First-principles data

TlHg$_{3}$ in Pm$\bar{3}$m, cubic, in the MgHg$_{3}$ lattice
functional: PBEsol
density of states within about 0.2 eV of the Fermi level: 0.268 states/eV per atom

Ag$_{2}$InAlSe$_{4}$ in C2, monoclinic
functional: PBEsol
volume: 26 Å³/atom